YIrH₃ (Cmcm); DFT (r2SCAN); absorptive part of the interband relative permittivity at 3 eV: 11; absorptive part of the interband relative permittivity at 5 eV: 7.0
La₂MgRh₃Sb₄ (P-4m2); DFT (r2SCAN); calculated density: 8.03 g/cm³
Mg₆In₂Ga (P-62m); DFT (r2SCAN); absorptive part of the interband relative permittivity at 3 eV: 9.5; absorptive part of the interband relative permittivity at 5 eV: 1.6
Ca₂Rh₄ZnGe₃ (P-4m2); DFT (r2SCAN); N(EF): 0.38 per eV per atom